DFT results

Ti5TaCo4 intermetallic (P4/mmm, no. 123)
functional: r2SCAN meta-GGA
shear elastic modulus: 79 GPa
tensile modulus: 202 GPa

MgCu2GeSe4 (I-42m, no. 121)
functional: r2SCAN meta-GGA
shear elastic modulus: 25 GPa
tensile modulus: 66 GPa

Y3Se4 (I4/mmm)
functional: r2SCAN meta-GGA
shear elastic modulus: 41 GPa
tensile modulus: 102 GPa

Ti8V15O52(AsO4) (R3)
functional: r2SCAN meta-GGA
shear elastic modulus: 38 GPa
tensile modulus: 70 GPa

V2O11Se2 (C2/c, no. 15)
functional: r2SCAN meta-GGA
shear elastic modulus: 27 GPa
tensile modulus: 65 GPa

La3Pt2Cu (Pnma)
functional: r2SCAN meta-GGA
shear elastic modulus: 15 GPa
tensile modulus: 42 GPa

BaSrInNbO6 (F-43m)
functional: r2SCAN+rVV10
shear elastic modulus: 86 GPa
tensile modulus: 220 GPa

Zr4NbGa3 intermetallic (I4/mcm, no. 140)
functional: r2SCAN meta-GGA
shear elastic modulus: 56 GPa
tensile modulus: 146 GPa

Ce2BiN (P4/nmm)
functional: r2SCAN+rVV10
shear elastic modulus: 31 GPa
tensile modulus: 80 GPa

Mo2PrSi2C (P4/mmm, no. 123)
functional: r2SCAN meta-GGA
shear elastic modulus: 103 GPa
tensile modulus: 259 GPa

Sc2AsS (R-3m)
functional: DFT-LDA
shear elastic modulus: 69 GPa
tensile modulus: 170 GPa

TiVN (P4/nmm)
functional: r2SCAN meta-GGA
shear elastic modulus: 140 GPa
tensile modulus: 351 GPa